Simulation summary

HSE06 run on Sn2TeSe6, neutral antisite Sn on the Se sublattice (next to 1 Sn and 2 Te) in a sheet, relative to the pure elements, supercell of 27 atoms finished: formation energy = 0.8 eV
r2SCAN+D3(BJ)-ATM run on Hg4SSe2Te in No. 1, neutral Hg vacancy (next to 1 S, 1 Se and 2 Te), relative to the pure elements, supercell of 32 atoms finished: formation energy = 1.7 eV
optB88-vdW run on TaPd2Cu in No. 139, neutral antisite Cu on the Pd sublattice, relative to the pure elements, supercell of 32 atoms (remark: doubtful: it includes the strain energy of another functional's geometry) finished: formation energy = 1.1 eV
PBEsol run on Ni9Al2Ge in No. 123, neutral Ge vacancy, relative to the pure elements, supercell of 48 atoms finished: formation energy = 3.4 eV
PET-OMAD-S (machine-learned potential) run on LaAu9Zn3 in No. 2, neutral antisite Zn on the Au sublattice (12-fold site), relative to the pure elements, supercell of 26 atoms finished: formation energy = -0.1 eV
HSE06 run on FeVP2O8F2 in No. 2, neutral F vacancy, relative to the pure elements, supercell of 28 atoms (remark: doubtful: it includes the strain energy of another functional's geometry) finished: formation energy = 2.6 eV
PBEsol run on Y2CuAl7 in No. 99, neutral Al vacancy (site 2 of 5), relative to the pure elements, supercell of 30 atoms finished: formation energy = 0.3 eV
r2SCAN+D3(BJ)-ATM run on In6GaP4As3 in P1, neutral In vacancy (site 1 of 6), 28-atom cell, from the pure elements (remark: doubtful: it includes the strain energy of another functional's geometry) finished: formation energy = 3.9 eV
r2SCAN+SOC run on PtPd4Cu3 in No. 51, neutral Cu vacancy (site 1 of 3), relative to the pure elements, supercell of 32 atoms (remark: doubtful: it includes the strain energy of another functional's geometry) finished: formation energy = 1.5 eV
OFR2 run on Sr3OsO6 in P-1, neutral O vacancy (site 2 of 3), 30-atom cell, from the pure elements (remark: doubtful: it includes the strain energy of another functional's geometry) finished: formation energy = 2.9 eV
vdW-DF2 run on CrRh4Ga3 in No. 166, neutral antisite Rh on the Ga sublattice (8-fold site), relative to the pure elements, supercell of 32 atoms (remark: doubtful: it includes the strain energy of another functional's geometry) finished: formation energy = 1.5 eV
PBEsol run on La3ZrSb5 in No. 193, neutral La vacancy, relative to the pure elements, supercell of 36 atoms finished: formation energy = 4.1 eV
PET-OMAD-S (machine-learned potential) run on MgTiPd14 in No. 123, neutral antisite Mg on the Pd sublattice (site 2 of 5), relative to the pure elements, supercell of 32 atoms finished: formation energy = -1.9 eV
HSE06 run on Ti3Ru2Cu in No. 123, neutral antisite Ti on the Cu sublattice, relative to the pure elements, supercell of 24 atoms (remark: doubtful: it includes the strain energy of another functional's geometry) finished: formation energy = 1.1 eV
r2SCAN-L run on Ca3ZnAl3Sn2 in P31m, neutral Zn interstitial, 27-atom cell, from the pure elements (remark: doubtful: it includes the strain energy of another functional's geometry) finished: formation energy = 1.6 eV
PBEsol run on ScAlN2 in P2/m, neutral Sc vacancy (site 1 of 2), 24-atom cell, from the pure elements finished: formation energy = 9.0 eV
rSCAN run on Nb4AlB in No. 124, neutral N interstitial, relative to the pure elements, supercell of 24 atoms (remark: doubtful: it includes the strain energy of another functional's geometry) finished: formation energy = -1.1 eV
PBEsol run on Mg2WPd9 in No. 123, neutral Mg vacancy, relative to the pure elements, supercell of 48 atoms finished: formation energy = 3.5 eV
r2SCAN run on BeCd2HgTe4 in No. 25, neutral Te vacancy (next to 1 Be), relative to the pure elements, supercell of 32 atoms finished: formation energy = 1.9 eV
OFR2 run on Nb6FeRh in No. 200, neutral Fe vacancy, relative to the pure elements, supercell of 32 atoms (remark: doubtful: it includes the strain energy of another functional's geometry) finished: formation energy = 3.1 eV
PBEsol run on BaSr8As6 in No. 148, neutral antisite Ba on the Sr sublattice (12-fold site), relative to the pure elements, supercell of 30 atoms finished: formation energy = 0.0 eV
r2SCAN run on Y4Rh3Bi8 in No. 115, neutral antisite Y on the Rh sublattice (site 2 of 3), relative to the pure elements, supercell of 30 atoms finished: formation energy = 0.7 eV
HSE06 run on Hf5TiCN5 in Pm, neutral C-on-N antisite (site 4 of 5), 24-atom cell, from the pure elements (remark: doubtful: it includes the strain energy of another functional's geometry) finished: formation energy = 1.0 eV
PBEsol run on Pd2Ag5 in No. 2, neutral Ag vacancy (next to 8 Ag and 4 Pd), in the silver-rich limit, using a cell of 28 atoms finished: formation energy = 1.3 eV